{"formula": "NiCu3Co", "sg": "Cm, no. 8", "xc": "r2SCAN", "remark": "doubtful: two programs disagree under PBEsol", "electronic density of states near the Fermi level (within about 0.4 eV) [states/eV per atom]": 0.611}
{"formula": "WNb4C2N3", "sg": "P3m1, no. 156", "xc": "HSE03", "electronic density of states near the Fermi level (within about 0.4 eV) [states/eV per atom]": 0.259}